[PBE0-D3(BJ)//ωB97X-D3(BJ)] gas-phase abstraction from Ga(CH3)3 by CH3 to form Ga(CH2)(CH3)2 and CH4: reaction enthalpy at 298 K = -23.0 kJ/mol
[ωB97M(2)//PBE0-D3(BJ)] the gas-phase reaction CuI → Cu + I (remark: not checked against measurements): reaction enthalpy at 298 K = 276.4 kJ/mol
[r²SCAN+rVV10//PBE0-D3(BJ)] gas-phase reaction Sc(Me-amd)Cp2 → Sc(CH3NC(CH3)NCH2)Cp2 + H, Me-amd: N,N'-dimethylacetamidinate (remark: not checked against measurements): reaction enthalpy at 298 K = 335.2 kJ/mol
[PW6B95-D3(BJ)//ωB97X-D3(BJ)] vapor-phase conversion of SiH2I2 and Zn(C2H5)2 into SiHI2CH2CH3 and ZnH(C2H5) by exchange of ligands (remark: not checked against measurements): reaction enthalpy at 298 K = -42.0 kJ/mol
[CCSD(T)//PBE0-D3(BJ)] gas-phase reaction SiH3(OiPr) → SiH2 + iPrOH (remark: not checked against measurements): reaction enthalpy at 298 K = 312.7 kJ/mol
[r²SCAN-D4//PBE0-D3(BJ)] gas-phase reaction W(NtBu)2(NMe2)2 → W(NtBu)2H(NMe2) + MeN=CH2 (remark: not checked against measurements): reaction enthalpy at 298 K = 163.9 kJ/mol
[ωB97M-V//PBE0-D3(BJ)] gas-phase reaction Mg(thd)2 + NH3 → Mg(NH2)(thd) + Hthd, thd: 2,2,6,6-tetramethyl-3,5-heptanedionato (remark: not checked against measurements): reaction enthalpy at 298 K = 195.0 kJ/mol, Gibbs energy of reaction at 298 K and 1 bar = 176 kJ/mol, Gibbs energy of reaction at 500 K and 1 bar = 161 kJ/mol, Gibbs energy of reaction at 700 K and 1 bar = 146 kJ/mol
[r²SCAN-D4//ωB97X-D3(BJ)] addition reaction VOCl3 + N2H4 → V(NH2NH)(OH)Cl3 in the gas phase (remark: not checked against measurements): reaction enthalpy at 298 K = 20.7 kJ/mol